A Ga atom (bonded to 5 O; 3.28 Å from the defect) at an O vacancy holding one H (charge +1; as H on metal; the missing O was bonded to 3 In; nearest metals In at 2.1 Å, In at 2.1 Å, In at 2.1 Å, Ga at 3.5 Å and In at 3.8 Å) in amorphous 3:1:1 indium-gallium-zinc oxide was studied in LAK on r2SCAN geometries (remark: such values missed their lab check; a learned potential made the glass), where its ⁷¹Ga C_Q equals 16.2 MHz. Within r²SCAN, a Ga atom (bonded to 4 O; 3.41 Å from the defect) at interstitial H (charge +1; as a hydroxyl; nearest metals Zn at 2.5 Å, Ga at 2.7 Å, In at 2.8 Å, Zn at 2.9 Å and Zn at 3.0 Å) in amorphous InGaZnO4 of low density (5.53 g/cm³) (remark: such values missed their lab check; a learned potential made the glass) is found to have a ⁷¹Ga C_Q of -27.9 MHz and an asymmetry ηQ of the quadrupole coupling tensor of 0.31. Within LAK on r2SCAN geometries, a Ga atom (bonded to 4 O at 1.81 to 1.90 Å) in amorphous ternary oxide containing indium and gallium in a mole ratio of 1 to 1 (quenched sample no. 2, free of defects) (remark: such values missed their lab check; a learned potential made the glass; the sign means little, as η is near 1) is found to have a ⁷¹Ga C_Q of 26.7 MHz. Within r2SCAN with semicore states, a Ga atom (bonded to 4 O at 1.81 to 1.90 Å) (the higher in coupling of 2 such) in amorphous 2:3:1 indium-gallium-zinc oxide (quenched sample no. 2, free of defects) (remark: such values missed their lab check; a learned potential made the glass) is found to have a ⁷¹Ga C_Q of 21.4 MHz.